DFT results

Compound & Symmetry & System & Functional & Remark & Magnetic moment [Bohr magnetons per atom] \\
\hline
V5MnFe4 & P4/mmm, tetragonal & (001) plane strained biaxially by +3% & r²SCAN & doubtful & 0.34 \\
GeCu3O4 & Pc & on the lattice of SnCu3O4 & optPBE-vdW & - & 0.11 \\
Pt5Ni2 & I4/mmm, tetragonal & uniaxial strain ε = +1.5% along [110] & MS-PBEl & - & 0.30 \\
FePt2Pd & Pmmm & - & WC & - & 0.92 \\